Calculated properties

the RPA on formation and cohesion (on PBEsol's orbitals) run on YNiB4 (I4/mmm) finished: ΔE_f^RPA = -0.59 eV atom⁻¹